DFT results

[r²SCAN] CuAu₁₄Ga in #38: computed electronic band gap = 0.00 eV
[HSE] Fe₄(PO₄)₃ in #9: computed electronic band gap = 1.31 eV
[r²SCAN] Ni₄AuN in #15: computed electronic band gap = 0.00 eV
[r²SCAN] Ca₁₆Mg₁₂Al in #8: computed electronic band gap = 0.00 eV
[r²SCAN+U] MnPuO4 in Cmmm: computed electronic band gap = 0.00 eV
[r²SCAN+U] Na2AlCrO4 in P2/m: computed electronic band gap = 3.65 eV
[r²SCAN+U] CsMnPO₃F₃ in #4: computed electronic band gap = 2.20 eV
[r²SCAN] ZrNiZn₄ in #51: computed electronic band gap = 0.00 eV
[HSE] fluorite-type uranium dinitride: computed electronic band gap = 1.46 eV
[r²SCAN] CaMg₃Ni₈ in #160: computed electronic band gap = 0.00 eV
[HSE] Ti₄GeN₃ in #194: computed electronic band gap = 0.00 eV
[r²SCAN] Pd2GeO6 in Pnnm: computed electronic band gap = 0.53 eV
[HSE] C₃H₃O₃F₄ in #15: computed electronic band gap = 6.65 eV
[HSE] LiCdScCl6 in P-31c: computed electronic band gap = 5.21 eV
[HSE] Zr2ON2 in C2/m: computed electronic band gap = 2.81 eV
[r²SCAN] PaTi₄S₈ in #166: computed electronic band gap = 0.00 eV
[r²SCAN+rVV10] K₃YAs₂S₈ in #15: computed electronic band gap = 2.02 eV
[HSE] C32H18F4 in P-1: computed electronic band gap = 2.58 eV
[r²SCAN+rVV10] TlAlSnTe₃ in #63: computed electronic band gap = 0.23 eV
[HSE] LaAuSb in Cm: computed electronic band gap = 0.00 eV
[r²SCAN] Zr₃Au₂Zn₄ in #12: computed electronic band gap = 0.00 eV
[r²SCAN] Sr₂Pt₃SnGe₄ in #115: computed electronic band gap = 0.00 eV
[r²SCAN] SrCaF2 in R-3m: computed electronic band gap = 0.00 eV
[HSE] LiBaLaS3 in Pnma: computed electronic band gap = 2.73 eV